Computed values

With r²SCAN, we obtain for CaNiCl6 (space group R-3) a VRH shear modulus G of 13.73 GPa, a VRH-averaged elastic modulus E of 35.92 GPa, an elastic tensor component C11 of 47.14 GPa, an elastic tensor component C12 of 16.07 GPa and an elastic tensor component C13 of 25.25 GPa.
Calculations on Cr₂TaWN₄ (chromium tantalum tungsten nitride) (space group P3m1) with PET-OMat-S (machine-learned potential) yield a VRH shear modulus G of 38.59 GPa, a VRH-averaged elastic modulus E of 109.6 GPa, an elastic tensor component C11 of 320.9 GPa, an elastic tensor component C12 of 210.9 GPa, an elastic tensor component C13 of 165.8 GPa and an elastic tensor component C33 of 345.9 GPa.
Calculations on the Fe-Rh-Mn-Ni compound Fe₈Rh₃Mn₂Ni₃ (space group Amm2) with MACE-MPA-0 (machine-learned potential) yield a VRH shear modulus G of 71.46 GPa, a VRH-averaged elastic modulus E of 184.9 GPa, a Poisson's ratio (Hill) of 0.294, a polycrystalline longitudinal elastic wave velocity v_l of 5.263 km s⁻¹, a polycrystalline shear wave velocity of 2.844 km s⁻¹ and a Debye characteristic temperature from elastic data of 410.1 K.
Calculations on La₂PbI₂ (lanthanum lead iodide) (space group R3̄m) with PET-OMat-S+D3(BJ) (machine-learned potential) yield a VRH shear modulus G of 10.30 GPa, a VRH-averaged elastic modulus E of 26.53 GPa, an elastic tensor component C11 of 38.23 GPa, an elastic tensor component C12 of 11.03 GPa, an elastic tensor component C13 of 15.07 GPa and an elastic tensor component C33 of 29.28 GPa.
With PET-OMat-S (machine-learned potential), we obtain for La3AuGa5 (space group P-62m) a VRH shear modulus G of 26.49 GPa, a VRH-averaged elastic modulus E of 69.24 GPa, an elastic tensor component C11 of 79.23 GPa, an elastic tensor component C12 of 45.30 GPa, an elastic tensor component C13 of 48.36 GPa and an elastic tensor component C33 of 99.49 GPa.
Calculations on CaAg6Ge2 (space group P4/mmm) (on the lattice of CaAg6Sn2) with MACE-MPA-0 (machine-learned potential) yield a VRH shear modulus G of 13.23 GPa, a VRH-averaged elastic modulus E of 35.27 GPa, an elastic tensor component C11 of 57.95 GPa, an elastic tensor component C12 of 13.18 GPa, an elastic tensor component C13 of 31.84 GPa and an elastic tensor component C33 of 49.31 GPa.
With PET-MAD-S 1.6 (machine-learned potential), we obtain for the Ir-Cd-Ga compound Ir₂CdGa (space group Fm3̄m) a VRH shear modulus G of 64.59 GPa, a VRH-averaged elastic modulus E of 172.5 GPa, an elastic tensor component C11 of 278.0 GPa, an elastic tensor component C12 of 122.8 GPa, an elastic tensor component C44 of 57.14 GPa and a Poisson's ratio (Hill) of 0.335.
With PET-OMat-S (machine-learned potential), we obtain for SrPdSe (space group I41md) a VRH shear modulus G of 20.28 GPa, a VRH-averaged elastic modulus E of 54.59 GPa, an elastic tensor component C11 of 85.07 GPa, an elastic tensor component C12 of 35.75 GPa, an elastic tensor component C13 of 47.59 GPa and an elastic tensor component C33 of 107.7 GPa.
With rev-vdW-DF2, we obtain for β-HgS (space group F-43m) a VRH shear modulus G of 13.00 GPa, a VRH-averaged elastic modulus E of 36.11 GPa, an energy per atom referenced to the P3221 structure of 27.72 meV per atom, a Poisson's ratio (Hill) of 0.389, a polycrystalline longitudinal elastic wave velocity v_l of 3.132 km s⁻¹ and a polycrystalline shear wave velocity of 1.333 km s⁻¹. In the lab, HgS (cinnabar, P3121) shows a longitudinal speed of sound of 2.4 km/s and a transverse speed of sound of 1.27 km/s.
Calculations on Pb₄SnCGe₄ (space group I4̄m2) with SevenNet-l3i5 (machine-learned potential) yield a VRH shear modulus G of 10.64 GPa, a VRH-averaged elastic modulus E of 29.81 GPa, an elastic tensor component C11 of 68.25 GPa, an elastic tensor component C12 of 43.24 GPa, an elastic tensor component C13 of 42.13 GPa and an elastic tensor component C33 of 62.20 GPa.
Calculations on the Mg-Co-Zn compound MgCo₄Zn₃ (space group P4/mmm) with MACE-MPA-0 (machine-learned potential) (remark: doubtful: it relaxed to a cell whose proportions differ from the given one's by over 8%) yield a VRH shear modulus G of 40.72 GPa, a VRH-averaged elastic modulus E of 109.9 GPa, an elastic tensor component C11 of 157.2 GPa, an elastic tensor component C12 of 115.5 GPa, an elastic tensor component C13 of 113.5 GPa and an elastic tensor component C33 of 121.8 GPa.
With rigid-ion Morse (force field), we obtain for CaZn₂O₃ (calcium zinc oxide) (space group I4̄m2) a VRH shear modulus G of 9.50 GPa, a VRH-averaged elastic modulus E of 27.76 GPa, an elastic tensor component C11 of 169.8 GPa, an elastic tensor component C12 of 71.58 GPa, an elastic tensor component C13 of 115.5 GPa and an elastic tensor component C33 of 135.2 GPa.
Calculations on BaPbTe2 (space group P4/mmm) with PET-OMAD-S (machine-learned potential) yield a VRH shear modulus G of 16.56 GPa, a VRH-averaged elastic modulus E of 43.28 GPa, an elastic tensor component C11 of 60.55 GPa, an elastic tensor component C12 of 41.36 GPa, an elastic tensor component C13 of 9.96 GPa and an elastic tensor component C33 of 91.74 GPa.
With SevenNet-l3i5 (machine-learned potential), we obtain for the Mo-Au compound MoAu₅ (space group Cmmm) (lattice fixed to that of MoRh₅) a VRH shear modulus G of 48.31 GPa, a VRH-averaged elastic modulus E of 138.0 GPa, a Poisson's ratio (Hill) of 0.428, a polycrystalline longitudinal elastic wave velocity v_l of 4.317 km s⁻¹, a polycrystalline shear wave velocity of 1.530 km s⁻¹ and a Debye characteristic temperature from elastic data of 212.3 K.
With SevenNet-l3i5 (machine-learned potential), we obtain for Rb₄MoS₄ (rubidium molybdenum sulfide) (space group P4̄3m) a VRH shear modulus G of 3.20 GPa, a VRH-averaged elastic modulus E of 8.51 GPa, an elastic tensor component C11 of 11.97 GPa, an elastic tensor component C12 of 6.43 GPa, an elastic tensor component C44 of 3.53 GPa and a Poisson's ratio (Hill) of 0.329.
With MACE-MPA-0 (machine-learned potential), we obtain for VMnGaC (space group P63mc) a VRH shear modulus G of 96.66 GPa, a VRH-averaged elastic modulus E of 243.7 GPa, an elastic tensor component C11 of 327.2 GPa, an elastic tensor component C12 of 109.5 GPa, an elastic tensor component C13 of 119.2 GPa and an elastic tensor component C33 of 208.5 GPa.
With PET-OMat-S (machine-learned potential), we obtain for Sr2Hg2InGa5 (space group C2) a VRH shear modulus G of 12.51 GPa, a VRH-averaged elastic modulus E of 33.91 GPa, a Poisson's ratio (Hill) of 0.356, a polycrystalline longitudinal elastic wave velocity v_l of 2.815 km s⁻¹, a polycrystalline shear wave velocity of 1.333 km s⁻¹ and a Debye characteristic temperature from elastic data of 153.7 K.
With PBEsol, we obtain for BeMnO2 (space group I-42d) (remark: not the ground state) a VRH shear modulus G of 63.02 GPa, a VRH-averaged elastic modulus E of 167.8 GPa, an elastic tensor component C11 of 253.6 GPa, an elastic tensor component C12 of 137.9 GPa, an elastic tensor component C13 of 141.9 GPa and an elastic tensor component C33 of 174.1 GPa.
With vdW-DF2, we obtain for Al₃In₄P₆Sb (space group R3m) a VRH shear modulus G of 31.13 GPa, a VRH-averaged elastic modulus E of 77.72 GPa, an elastic tensor component C11 of 97.23 GPa, an elastic tensor component C12 of 31.33 GPa, an elastic tensor component C13 of 24.58 GPa and an elastic tensor component C33 of 107.7 GPa.
Calculations on AsPTe₃ (space group C2/m) with rVV10 yield a VRH shear modulus G of 22.72 GPa, a VRH-averaged elastic modulus E of 57.00 GPa and a Poisson's ratio (Hill) of 0.254.
Calculations on Cs₂RbRhO₆ (cesium rubidium rhodium oxide) (space group Fm3̄m) with PET-OMat-S (machine-learned potential) yield a VRH shear modulus G of 13.06 GPa, a VRH-averaged elastic modulus E of 33.89 GPa, an elastic tensor component C11 of 61.69 GPa, an elastic tensor component C12 of 11.06 GPa, an elastic tensor component C44 of 8.10 GPa and a Poisson's ratio (Hill) of 0.298.
With PET-OMat-S (machine-learned potential), we obtain for the Mo-Au compound Mo₃Au (space group Pm3̄n) a VRH shear modulus G of 49.98 GPa, a VRH-averaged elastic modulus E of 139.9 GPa, an elastic tensor component C11 of 382.6 GPa, an elastic tensor component C12 of 156.3 GPa, an elastic tensor component C44 of 26.84 GPa and a Poisson's ratio (Hill) of 0.399.
Calculations on Lu₂CN₂O₂ (space group P6₃/mmc) (lattice fixed to that of In₂CN₂O₂) with MACE-MPA-0 (machine-learned potential) yield a VRH shear modulus G of 53.27 GPa, a VRH-averaged elastic modulus E of 143.7 GPa, an elastic tensor component C11 of 230.5 GPa, an elastic tensor component C12 of 131.9 GPa, an elastic tensor component C13 of 99.19 GPa and an elastic tensor component C33 of 308.1 GPa.
With MACE-MPA-0+D3(BJ) (machine-learned potential), we obtain for Ag2TeBr6 (space group R-3) a VRH shear modulus G of 7.51 GPa, a VRH-averaged elastic modulus E of 19.88 GPa, an elastic tensor component C11 of 32.75 GPa, an elastic tensor component C12 of 16.26 GPa, an elastic tensor component C13 of 11.21 GPa and an elastic tensor component C33 of 27.44 GPa.